cubic YCu (Pm3̄m) / WC / N(E) within ~0.4 eV of EF 0.724 states/eV per atom
L12 YIn₃, neutral yttrium vacancy (V_Y), supercell of 32 atoms / GGA-PBEsol / N(E) within ~0.4 eV of EF 0.474 states/eV per atom
tetragonal Pb₂CSe₂ (I4̄m2), nitrogen on the carbon site (N_C), 1 in every 5 substituted / revPBE+D3(BJ) (remark: doubtful: it includes the strain energy of another functional's geometry) / substitution energy -1.12 eV
cubic Li₃SbTe₄ (P4̄3m), phosphorus on the tellurium site (P_Te), 1 in every 16 substituted / GGA-PBE / total spin moment per cell 0.998 μB / highest spin magnetic moment among all atomic sites 0.256 μB
(100)-oriented orthorhombic CoCuSi₂ surface (Pmn2₁), t_film = 5.1 Å / GGA-PBEsol / WF 4.57 eV
AuCuSn2 (P312) / PET-OMAD-S (machine-learned potential) / bulk modulus 85 GPa
Ga4Ta3NbO16 (I-42m) / GGA-PBEsol / bulk modulus 183 GPa
(100)-oriented tetragonal MgMnGe surface (P4/nmm), t_film = 5.8 Å / RPBE / N(E) within ~0.2 eV of EF 0.677 states/eV per atom / spin polarisation of the electronic states near the Fermi level -3.52 % / highest spin magnetic moment among all atomic sites 3.127 μB
rhombohedral CdTiPAs (R3m), neutral titanium vacancy (V_Ti), 32-atom supercell, +1% in-plane biaxial strain, (0001)-oriented in the ordered crystal's frame, pure-element reservoirs / PET-OMat-S (machine-learned potential) / formation energy E_f 1.98 eV
(112̄0)-oriented trigonal InGaNAs surface (P3m1), t_film = 5.6 Å / GGA-PBEsol / ionization potential (IP) 5.15 eV
(110)-oriented tetragonal MoGeSi surface (I4mm), t_film = 9.3 Å / DFT-LDA (remark: doubtful: it includes the strain energy of another functional's geometry) / surface energy σ 2.23 J/m2
orthorhombic Li₂AgAuO₂ (Fmmm), neutral silver vacancy (V_Ag), 36-atom supercell, referenced to the pure elements / r²SCAN (remark: doubtful: it includes the strain energy of another functional's geometry) / formation energy E_f 1.09 eV